DFT results

Task: estimate the DFT-r2SCAN result for La4NiTi2N7 (space group I4mm).
Answer: enthalpy of formation -1.49 eV per atom

Q: What does r2SCAN+rVV10 give for monoclinic Cu$_2$AgP$_2$ (space group P2$_1$/c)?
A: The enthalpy of formation is 0.01 eV per atom.

Task: estimate the r2SCAN+rVV10 result for triclinic HgReO$_3$ (space group P$\bar{1}$).
Answer: enthalpy of formation -1.38 eV per atom

Q: What does DFT-r2SCAN give for cadmium germanium phosphide chalcopyrite?
A: The enthalpy of formation is -0.17 eV per atom.
Experimentally, it has a formation enthalpy of -97.2 kJ/mol.